DFT results

cubic W4GaS8 (F-43m) (biaxially strained by +1.5% in the (001) plane) was studied in PBEsol (remark: doubtful: the average over energy may be far from the value at the Fermi level itself, and can even change the other way), where its electronic density of states near the Fermi level (within about 0.4 eV) equals 0.373 states/eV per atom.